Computed values

ordered In0.5Al0.5Bi(110) slab (space group I-42d, No. 122), t_film = 7.0 Å / hybrid DFT (HSE06) / theoretical E_gap: 0.46 eV